PBEsol run on B20 CoGe (P213), (001) surface, 4.6 Å film finished: surface energy σ = 1.56 J m-2
PET-OMAD-S (machine-learned potential) run on (11-20) rhombohedral ordered CaSe₀.₅Te₀.₅ surface (R-3m, rhombohedral), film 4.4 angstroms in thickness finished: surface energy σ = 0.59 J m-2
PET-OMAD-S (machine-learned potential) run on (111) L12 Cu₃Au surface (Pm-3m, cubic), film 4.4 angstroms in thickness finished: surface energy σ = 1.38 J m-2
SevenNet-l3i5 (machine-learned potential) run on TiO2(B) (C2/m), (001) surface, 18.8 Å film finished: surface energy σ = 0.43 J m-2; vs experiment: TiO2 (rutile, P42/mnm): mean surface energy = 2.2 J/m² (anhydrous surface)